Computed values

- IrP2 in P21/c: DFT (r2SCAN) nearest neighbours (P–P) 2.22 Å, nearest neighbours (Ir–P) 2.33 Å
- PtAl6Si2 in P-62m: DFT (r2SCAN) nearest neighbours (Al–Si) 2.50 Å, nearest neighbours (Pt–Al) 2.56 Å
- KCu2NbSe4 in Ama2: r2SCAN+rVV10 nearest neighbours (Cu–Se) 2.41 Å, nearest neighbours (Nb–Se) 2.41 Å, nearest neighbours (K–Se) 3.39 Å
- CoCs2I4 in Pnma, No. 62: r2SCAN+U+rVV10 nearest neighbours (Co–I) 2.59 Å, nearest neighbours (Cs–I) 3.78 Å
- Cu4MnHoP3 in Pnma, No. 62: DFT (r2SCAN) nearest neighbours (Cu–P) 2.33 Å, nearest neighbours (Mn–P) 2.45 Å, nearest neighbours (Ho–P) 2.84 Å
- C8H6Cl4CuN4 in P21/c, No. 14: r2SCAN+rVV10 nearest neighbours (C–H) 1.08 Å, nearest neighbours (C–N) 1.32 Å, nearest neighbours (C–Cl) 1.73 Å, nearest neighbours (Cu–N) 2.02 Å, nearest neighbours (Cu–Cl) 2.27 Å
- AuSc2YC in P4/mmm, No. 123: DFT (r2SCAN) nearest neighbours (Sc–C) 2.22 Å, nearest neighbours (Y–C) 2.47 Å, nearest neighbours (Y–Au) 3.14 Å
- C16H18ClN3O2 in P-1: r2SCAN+rVV10 nearest neighbours (H–Cl) 2.10 Å